Simulation summary

HSE06 gives BaSrHfTiO6 (Pmmm) (remark: doubtful: it includes the strain energy of another functional's geometry) an E_mix (ref. BaSrTi2O6 and BaSrHf2O6, both P4/mmm) of 11.94 meV atom⁻¹.